Compound & Case & Method & Remark & end-point energy difference of the switching path (final minus initial) at fixed dopant arrangement [meV per formula unit] & Half of the polarisation reversal 2P_s along the c-axis [μC/cm2] \\
\hline
polar orthorhombic (Pca21) HfO2 with Mg on 6.25% of the cation sites and compensating vacancies on 3.12% of the O sites & (111) film at +2% biaxial strain, one quasi-random Hf30Mg2O62 cell, uniform polarization reversal with the polar and spacer layers swapping roles & PBEsol & not checked against measurements & 26.7 & 42.4 \\
polar orthorhombic (Pca21) Hf0.5Zr0.5O2 with Sc on 12.5% of the cation sites and compensating vacancies on 3.12% of the O sites & (001) film at +2% biaxial strain, one quasi-random Hf14Zr14Sc4O62 cell, uniform polarization reversal with oxygen crossing the cation planes, through Pbcm & r2SCAN & not checked against measurements & 10.8 & 77.1 \\